Formula & Space group & Theory & Elastic Debye temperature θ$_D$ [K] \\
\hline
orthorhombic ZrSr$_5$BaO$_8$ & Immm & r2SCAN meta-GGA & 423.3 \\